* 4H-carborundum, O_i–Si_C, ground-state configuration in each charge state: DFT-r2SCAN (remark: its two charges lie on unlike sites or axes; not checked against measurements) (0/2−) transition level above the valence band 2.35 eV, shift per unit pressure of the (0/-2) defect level measured from the valence band edge, ET − EV 5 meV/GPa, rate of change with pressure of EC − ET for the (0/-2) level -3 meV/GPa
* monoclinic hafnium(IV) oxide, Cu_i–Ca_Hf, ground-state configuration in each charge state: DFT-HSE06 (remark: not checked against measurements) (+/0) donor level above the valence band 1.09 eV, shift per unit pressure of the (+1/0) defect level measured from the valence band edge, ET − EV -1 meV/GPa, rate of change with pressure of EC − ET for the (+1/0) level 1 meV/GPa